Simulation summary

formula; space group; system; theory; remark; result
gaseous TiCl3(OiPr); -; name: trichloro(isopropoxo)titanium; binary-encounter-Bethe (BEB) theory on G0W0 levels//ωB97X-D3(BJ); not checked against measurements; "total cross section for ionization by electron impact at 12 eV 0.196 Å²; total cross section for ionization by electron impact at 15 eV 2.77 Å²; total cross section for ionization by electron impact at 20 eV 8.26 Å²; total cross section for ionization by electron impact at 30 eV 15.9 Å²; total cross section for ionization by electron impact at 50 eV 22.1 Å²; total cross section for ionization by electron impact at 70 eV 23.5 Å²"
diamond-cubic germanium; Fd-3m; carbon–nitrogen defect pair (CGe–NGe), at the measured lattice, charge -3, C1 symmetry, local vibrational mode: the highest of 5, mainly a stretch of C-N; r²SCAN; -; "harmonic frequency ω 1660 cm^-1; harmonic mode frequency ω (64-site supercell, Brillouin zone sampled at one point) 1682 cm^-1; harmonic frequency ω with nitrogen-15 substituted for the defect's nitrogen-14 atom 1632 cm^-1; harmonic wavenumber ν̃ with the defect's carbon-12 atom replaced by carbon-13 1628 cm^-1"
vacant O site in amorphous In–Ga–Zn oxide (In:Ga:Zn = 1:4:1); -; mean over 3 sites with 1 In + 1 Ga + 1 Zn around the O site, Fermi level at the conduction band minimum, against ½O2; HSE06; "a learned potential made the glass; not checked against measurements"; defect formation energy E^f[X^q] for q = +2 4.29 eV
β-Ga2O3; C2/m; C on O's site next to a vacancy of O, on the O site with 4 Ga neighbours at a mean 2.01 Å and the O site with 3 Ga neighbours at a mean 1.87 Å, net spin 1 μB at charge -1 and 0 μB at charge -2, in a metastable form at charge -1; HSE06; one charge is never the lowest (negative U); "(−/2−) double acceptor level above the valence band 3.10 eV; (−/2−) double acceptor level below the conduction band 1.11 eV"